Calculated properties

DFT (PBE) predicts that Tl2MnCoCl6 in P-3m1 has a D_calc of 4.640 g/cm³, a mean nearest-neighbour distance of 2.645 Å, a unit-cell parameter a of 7.101 Å, a cell length c of 6.026 Å and a ⟨d⟩ from the Cl site to its 2 NNs of 2.478 Å.
DFT-LDA gives tetragonal ordered GeS0.6Te0.4 in I4/mmm a D_calc of 5.517 g/cm³, a mean nearest-neighbour distance of 2.634 Å, a unit-cell parameter a of 3.943 Å, a cell length c of 27.67 Å and a ⟨d⟩ from the Ge site to its 6 NNs of 2.785 Å.
DFT (PBEsol) predicts that rhombohedral Pb2F3Cl in R3m has a D_calc of 6.819 g/cm³, a mean nearest-neighbour distance of 2.524 Å, a unit-cell parameter a of 4.191 Å, a cell length c of 24.35 Å and an avg. 1NN shell distance (Pb site) of 2.538 Å.
DFT (PBEsol) predicts that Ag2SnTe3 in Cc has a D_calc of 6.140 g/cm³, a mean nearest-neighbour distance of 2.733 Å, a unit-cell parameter a of 7.762 Å, a cell length b of 13.54 Å, a cell length c of 7.812 Å and a lattice parameter β (conventional cell) of 109.1 degrees.
r2SCAN meta-GGA predicts that tetragonal Pb3Sn2ZnS6 in P4mm has a D_calc of 6.182 g/cm³, a mean nearest-neighbour distance of 2.637 Å, a unit-cell parameter a of 4.137 Å, a cell length c of 17.53 Å and an avg. 1NN shell distance (S site) of 2.881 Å.
r2SCAN meta-GGA predicts that trigonal HfCrN2 in P-3m1 has a D_calc of 10.13 g/cm³, a mean nearest-neighbour distance of 2.175 Å, a unit-cell parameter a of 3.058 Å, a cell length c of 5.232 Å and a ⟨d⟩ from the Cr site to its 6 NNs of 2.153 Å.
DFT (PBEsol) gives Nb in Im-3m a D_calc of 8.854 g/cm³, a mean nearest-neighbour distance of 2.829 Å, a unit-cell parameter a of 3.266 Å and a ⟨d⟩ from the Nb site to its 8 NNs of 2.829 Å. In the lab, it shows a density of 8.57 g/cm³ (bc cubic, 293 K) and a = 3.302 Å.
rev-vdW-DF2 predicts that GeAs2S2Te2 in R3m has a D_calc of 5.409 g/cm³, a mean nearest-neighbour distance of 2.698 Å, a unit-cell parameter a of 3.885 Å, a cell length c of 38.18 Å and an avg. 1NN shell distance (As site) of 2.726 Å.
DFT (PBEsol) predicts that Mn3PO7 in R3m has a D_calc of 4.057 g/cm³, a mean nearest-neighbour distance of 1.708 Å, a unit-cell parameter a of 7.990 Å, a cell length c of 6.836 Å and a ⟨d⟩ from the Mn site to its 4 NNs of 1.902 Å.
DFT (PBE) gives trigonal In2GaAlP4 in P3m1 (P3m1 ordering, 30% unlike pairs) a D_calc of 3.966 g/cm³, a mean nearest-neighbour distance of 2.441 Å, a unit-cell parameter a of 4.040 Å and a cell length c of 26.66 Å.
r2SCAN meta-GGA predicts that cubic AlInGa6Sb8 in F-43m ((110) in-plane biaxial strain of +2%) has a D_calc of 5.204 g/cm³, a mean nearest-neighbour distance of 2.686 Å, a minimum first-shell coordination distance d_min of In of 2.790 Å, a maximum first-shell bond length around indium of 2.807 Å and a relative change in the (110) interplanar spacing of -1.025 %.
DFT (PBE) predicts that tetragonal LiIn2Ge2 in I41/amd has a D_calc of 5.258 g/cm³, a mean nearest-neighbour distance of 2.871 Å, a unit-cell parameter a of 4.284 Å, a cell length c of 26.28 Å and a ⟨d⟩ from the Li site to its 8 NNs of 3.032 Å.